{"compound": "otherwise H-terminated Ge(001)-(2×1)", "system": "reaction Si3H8(g) → Si2H5* + SiH3* (dissociative adsorption) at the two atoms of one dimer (bare Ge and bare Ge), surface cell area 2.56 nm²", "method": "transition-state theory on RPBE//r2SCAN+rVV10", "remark": "r2SCAN+rVV10 missed its lab check on barriers; one fragment hasn't reached its own site", "log10 of the rate of crossing the barrier in s⁻¹ (from the gas at 1 Torr, per free site, 300 °C)": -9.5, "log10 of the rate of crossing the barrier in s⁻¹ (from the gas at 1 Torr, per free site, 400 °C)": -8.1, "log10 of the rate of crossing the barrier in s⁻¹ (from the gas at 1 Torr, per free site, 500 °C)": -7.0}
{"compound": "H/Si0.5Ge0.5(100)-(2×1) with 1 H on every dimer atom", "system": "reaction Si-H* + SiH2Cl2 → Si-SiH2Cl* + HCl (ligand exchange on a hydrogen-ended surface), surface cell area 1.22 nm²", "method": "transition-state theory on HSE06-D3(BJ)//r2SCAN+rVV10", "remark": "not checked against measurements; one random arrangement of the alloy", "log10 of the rate of crossing the barrier in s⁻¹ (from the gas at 1 Torr, per free site, 100 °C)": -17.3, "log10 of the rate of crossing the barrier in s⁻¹ (from the gas at 1 Torr, per free site, 200 °C)": -13.2, "log10 of the rate of crossing the barrier in s⁻¹ (from the gas at 1 Torr, per free site, 300 °C)": -10.5, "log10 of the rate of crossing the barrier in s⁻¹ (from the gas at 1 Torr, per free site, 400 °C)": -8.6, "log10 of the rate constant of crossing the barrier in s⁻¹ (from the adsorbed state, 100 °C)": -11.3, "log10 of the rate constant of crossing the barrier in s⁻¹ (from the adsorbed state, 200 °C)": -6.2}
{"compound": "otherwise H-covered Si(001)-2×1 with rebonded SB steps", "system": "reaction AsH3(g) → AsH2* + H* (dissociative adsorption) at the two atoms of the upper terrace's last dimer (bare Si and bare Si), 4.73 nm² cell", "method": "transition-state theory on HSE06-D3(BJ)//r2SCAN+rVV10 with a ωB97M-V cluster correction", "remark": "r2SCAN+rVV10 missed its lab check on barriers", "log10 of the rate of crossing the barrier in s⁻¹ (from the gas at 1 Torr, per free site, 400 °C)": 2.5, "log10 of the rate of crossing the barrier in s⁻¹ (from the gas at 1 Torr, per free site, 600 °C)": 2.5, "log10 of the rate of crossing the barrier in s⁻¹ (from the gas at 1 Torr, per free site, 800 °C)": 2.6, "log10 of the rate of crossing the barrier in s⁻¹ (from the gas at 1 Torr, per free site, 1000 °C)": 2.7, "log10 of the rate constant of crossing the barrier in s⁻¹ (from the adsorbed state, 400 °C)": 8.1, "log10 of the rate constant of crossing the barrier in s⁻¹ (from the adsorbed state, 600 °C)": 9.2}
{"compound": "H-covered (000-1) face of 4H-SiC", "system": "reaction H(g) + H* → H2(g) (abstraction by a radical) at a surface C atom, surface cell area 0.98 nm²", "method": "transition-state theory on RPBE//r2SCAN+rVV10", "remark": "r2SCAN+rVV10 missed its lab check on barriers", "log10 of the rate of crossing the barrier in s⁻¹ (from the gas at 1 Torr, per free site, 1100 °C)": 5.4}
{"compound": "amorphous SiO2 surface with an OH density of 4.1 nm⁻²", "system": "etch step (*O)3SiF + H(g) → (*O)2SiF• + *OH (H• breaking the Si-O back bond, from the O side), one Si at the site coordinated before the step to F at 1.58 Å and O at 1.60, 1.61 and 1.63 Å, 1.45 nm² simulation cell", "method": "transition-state theory on ωB97M-V//r2SCAN+rVV10", "remark": "r2SCAN+rVV10 missed its lab check on barriers; one patch of a glass that a learned potential made; one site of one small amorphous model; semilocal DFT tends to lower or remove radicals' barriers; the reference surface relaxed to a lower form; the surface is metastable, as it has a lower form", "log10 of the rate of crossing the barrier in s⁻¹ (from the gas at 1 Torr, per free site, 25 °C)": -23.6, "log10 of the rate of crossing the barrier in s⁻¹ (from the gas at 1 Torr, per free site, 250 °C)": -11.2, "log10 of the rate of crossing the barrier in s⁻¹ (from the gas at 1 Torr, per free site, 600 °C)": -4.5}
{"compound": "clean GaAs(001)-β2(2×4)", "system": "reaction Al(CH3)3(g) → Al(CH3)2* + CH3* (dissociative adsorption) at the two atoms of one dimer (bare As and bare As), top dimer, 2.55 nm² surface cell", "method": "transition-state theory on r2SCAN+rVV10", "remark": "this method missed its lab check on barriers; a higher saddle may lie on the way", "log10 of the rate of crossing the barrier in s⁻¹ (from the gas at 1 Torr, per free site, 400 °C)": -5.0, "log10 of the rate of crossing the barrier in s⁻¹ (from the gas at 1 Torr, per free site, 550 °C)": -4.0, "log10 of the rate of crossing the barrier in s⁻¹ (from the gas at 1 Torr, per free site, 700 °C)": -3.2, "log10 of the rate constant of crossing the barrier in s⁻¹ (from the adsorbed state, 400 °C)": -0.3, "log10 of the rate constant of crossing the barrier in s⁻¹ (from the adsorbed state, 550 °C)": 2.2, "log10 of the rate constant of crossing the barrier in s⁻¹ (from the adsorbed state, 700 °C)": 3.9}
{"compound": "hydroxylated α-Al2O3(0001), with 15.3 bridging OH per nm²", "system": "reaction O-H* + SiCl4 → O-SiCl3* + HCl (first ligand exchange), 1.37 nm² cell", "method": "transition-state theory on RPBE//r2SCAN+rVV10", "remark": "r2SCAN+rVV10 missed its lab check on barriers", "log10 of the rate of crossing the barrier in s⁻¹ (from the gas at 1 Torr, per free site, 100 °C)": -18.4, "log10 of the rate of crossing the barrier in s⁻¹ (from the gas at 1 Torr, per free site, 200 °C)": -14.2, "log10 of the rate of crossing the barrier in s⁻¹ (from the gas at 1 Torr, per free site, 300 °C)": -11.5, "log10 of the rate of crossing the barrier in s⁻¹ (from the gas at 1 Torr, per free site, 400 °C)": -9.5}
{"compound": "β-Si3N4(0001) with 6.0 NH2 and 6.0 NH per nm²", "system": "etch step (*N)2(*NH)SiF + H2O(g) → (*N)2SiF(OH)···*NH2 (H2O adding across the Si-N back bond (to *NH); biaxially strained by -4%), 1.38 nm² cell", "method": "transition-state theory on RPBE//r2SCAN+rVV10", "remark": "r2SCAN+rVV10 missed its lab check on barriers", "log10 of the rate of crossing the barrier in s⁻¹ (from the gas at 1 Torr, per free site, 25 °C)": -35.5, "log10 of the rate of crossing the barrier in s⁻¹ (from the gas at 1 Torr, per free site, 250 °C)": -19.6, "log10 of the rate of crossing the barrier in s⁻¹ (from the gas at 1 Torr, per free site, 600 °C)": -11.1}